Simulation summary

A neutral As vacancy (site 8 of 8) in GaAl3As4 (R3m) (48-atom cell, from the pure elements) was studied in PBEsol+D3 (remark: doubtful: it includes the strain energy of another functional's geometry), where its formation enthalpy equals 3.9 eV.
Within MACE-MPA-0 (machine-learned potential), the neutral nickel self-interstitial (Ni_i) in Ni1 Y8 (No. 189) (nickel-rich, 27 atoms/cell) is found to have a formation enthalpy of -0.6 eV.
Within r2SCAN, the neutral vanadium self-interstitial in Au12 Pd3 V1 (No. 123) (32-site supercell, all Δμ = 0 relative to the elemental phases) (remark: doubtful: the pseudopotential, basis or grid may have caused an error) is found to have a formation enthalpy of 2.7 eV.
A neutral Mo vacancy (site 1 of 2) in Nb2Mo3N5 (P-6m2) (40-atom cell, from the pure elements) was studied in SG4 (remark: doubtful: it includes the strain energy of another functional's geometry), where its formation enthalpy equals 0.6 eV.
A neutral O interstitial in BaTi2Nb2O6 (P4/mmm) (33-atom cell, from the pure elements) was studied in r2SCAN, where its formation enthalpy equals -3.8 eV.
Within vdW-DF3-opt1, the neutral phosphorus self-interstitial (P_i) in P2 Se4 Zr5 (No. 12) (33-site supercell, all Δμ = 0 relative to the elemental phases) (remark: doubtful: it includes the strain energy of another functional's geometry) is found to have a formation enthalpy of 1.3 eV.
A neutral phosphorus vacancy defect (VP) in Cd2 P2 Ra1 (No. 139) (25-site supercell, all Δμ = 0 relative to the elemental phases) was studied in r2SCAN, where its formation enthalpy equals 1.9 eV.
Within rev-vdW-DF2, neutral antisite tellurium on the selenium sublattice (TeSe) (site 2 of 2) in Hf3 Se2 Te4 (No. 156) (36-site supercell, all Δμ = 0 relative to the elemental phases) is found to have a formation enthalpy of 0.8 eV.
A neutral palladium vacancy defect (VPd) (site 2 of 3) in Cu1 Ge3 Pd4 Sr2 (No. 115) (30-site supercell, all Δμ = 0 relative to the elemental phases) was studied in PBEsol (remark: doubtful: it relaxed to a cell whose proportions differ from the given one's by over 8%), where its formation enthalpy equals 1.5 eV.
A neutral cobalt vacancy defect (VCo) in Co1 Ni2 Pt2 (No. 160) (35-site supercell, all Δμ = 0 relative to the elemental phases) was studied in r2SCAN, where its formation enthalpy equals 1.2 eV.
A neutral yttrium vacancy defect (VY) (next to 6 Al, 12 Ni and 2 Y) in Al1 B1 Ni3 Y1 (No. 191) (36-site supercell, all Δμ = 0 relative to the elemental phases) was studied in HSE06 (remark: doubtful: it includes the strain energy of another functional's geometry), where its formation enthalpy equals 1.1 eV.
A neutral selenium vacancy defect (VSe) in C1 Sc1 Se1 Y1 (No. 186) (32-site supercell, all Δμ = 0 relative to the elemental phases) was studied in r2SCAN+SOC (remark: doubtful: it includes the strain energy of another functional's geometry), where its formation enthalpy equals 4.2 eV.